Calculated properties

| Formula | Symmetry | Case | experimental value | Theory | Remark | Result |
|---|---|---|---|---|---|---|
| Pb3HfSn2O9 | P4/mmm | - | - | DFT-PBE | - | hole mass (harmonic mean over directions) 1.636 m_e |
| AlGaS3 | R32 | - | - | DFT (LDA) | - | hole mass (harmonic mean over directions) 0.575 m_e |
| AlGaSbAs | R3m | - | - | DFT-PBEsol | - | hole mass (harmonic mean over directions) 0.111 m_e |
| Zn4SeTe3 | R3m | - | - | DFT-PBEsol | - | hole mass (harmonic mean over directions) 0.187 m_e |
| monoclinic ZrO2 | P2_1/c | - | - | GLLB-SC | doubtful | hole mass (harmonic mean over directions) 3.961 m_e |
| Mg3CdO4 | P3m1 | - | - | DFT-PBE | - | hole mass (harmonic mean over directions) 1.209 m_e |
| W2Se3Te | - | 2D sheet, +0.75% in-plane uniaxial strain perpendicular to the shortest lattice vector | - | DFT-PBE | doubtful: the k-points may have missed a band edge, or a crossing of bands | hole mass (harmonic mean over directions) 0.463 m_e |
| AlGaO3 | R3m | (0001) plane strained biaxially by +2% | - | DFT-PBEsol | - | hole mass (harmonic mean over directions) 0.711 m_e; energy relative to the unstrained cell 11.19 meV/atom; mean in-plane stress, positive in tension 9.175 GPa |
| Sn2Pb4P2O13 | Imm2 | - | - | DFT (LDA) | - | hole mass (harmonic mean over directions) 0.853 m_e |
| SnGe3S4 | Pm | with the lattice vectors of SnGe3Se4 | - | rev-vdW-DF2 | doubtful | hole mass (harmonic mean over directions) 0.716 m_e |
| SiGe5 | P21 | - | - | DFT-PBEsol | - | hole mass (harmonic mean over directions) 0.256 m_e |
| Ge3Si13 | Cm | (001) plane strained biaxially by -0.8% | - | DFT-PBE | - | hole mass (harmonic mean over directions) 0.197 m_e; energy relative to the unstrained cell 1.519 meV/atom; mean in-plane stress, positive in tension -1.440 GPa |
| NbLaBa2O6 | C2/m | (010) plane strained biaxially by -2.4% | - | AM05 | - | hole mass (harmonic mean over directions) 1.512 m_e |
| KH2PO3S | Cm | (010) plane strained biaxially by +1% | - | DFT-PBEsol | doubtful | hole mass (harmonic mean over directions) 8.239 m_e |
| CsRbF2 | P4/mmm | - | - | PBE+D3 | doubtful | hole mass (harmonic mean over directions) 1.820 m_e |
| ZnBeSeTe | P3m1 | - | - | DFT-PBEsol | - | hole mass (harmonic mean over directions) 0.291 m_e |
| AlInN2 | P3m1 | (0001) plane strained biaxially by -0.5% | - | DFT-PBEsol | - | hole mass (harmonic mean over directions) 0.400 m_e; energy relative to the unstrained cell 0.689 meV/atom; mean in-plane stress, positive in tension -1.611 GPa |
| HfAl2BaO6 | R32 | - | - | DFT-r2SCAN | - | hole mass (harmonic mean over directions) 1.064 m_e |
| AlB2N3 | P6_3/mmc | - | - | PBE+D3(BJ) | - | hole mass (harmonic mean over directions) 2.287 m_e |
| TiO2(B) | - | - | TiO2 (anatase, I41/amd): hole mass = 0.8 m_e (298 K) | optB88-vdW | - | hole mass (harmonic mean over directions) 3.682 m_e |
| Sn3Hf3N8 | P-6 | - | - | DFT-r2SCAN | doubtful | hole mass (harmonic mean over directions) 1.269 m_e |
| As2O2BrI | P4mm | - | - | PBE+D3(BJ) | doubtful | hole mass (harmonic mean over directions) 0.445 m_e |
| AlIn3P2As2 | Cm | (001) plane strained biaxially by -2% | - | vdW-DF-C09 | - | hole mass (harmonic mean over directions) 0.131 m_e |
| Zn6S5Se | P3m1 | (0001) plane strained biaxially by -1% | - | GLLB-SC | - | hole mass (harmonic mean over directions) 0.457 m_e |
| AlGa2ScN4 | P3m1 | (0001) plane strained biaxially by +1.2% | - | DFT-r2SCAN | - | hole mass (harmonic mean over directions) 0.719 m_e |
| WTiO5 | I4mm | - | - | DFT-PBE | doubtful | hole mass (harmonic mean over directions) 1.444 m_e |
| Si2GeN4 | P21/m | - | - | DFT-PBEsol | - | hole mass (harmonic mean over directions) 1.127 m_e |
| MnSiCO | Cm | (001) plane strained biaxially by +1.5% | - | DFT-PBE | - | hole mass (harmonic mean over directions) 1.241 m_e; largest spin moment on one atom 4.097 μB; energy relative to the unstrained cell 4.950 meV/atom; mean in-plane stress, positive in tension 4.734 GPa |
| CsRbCd2F6 | Fm-3m | +2% uniaxial strain along [111] | - | WC | doubtful | hole mass (harmonic mean over directions) 0.972 m_e |
| SnGeO4 | Pmn2_1 | - | - | DFT-PBE | - | hole mass (harmonic mean over directions) 1.509 m_e |
| NbTaLi2O6 | R3 | sheared by +1.2% between the [0001] and [1-100] axes | - | DFT-PBE | doubtful | hole mass (harmonic mean over directions) 1.775 m_e |
| Mg3HgS2Se2 | Cm | on the lattice of Cd3HgS2Se2 | - | GLLB-SC | doubtful | hole mass (harmonic mean over directions) 0.855 m_e |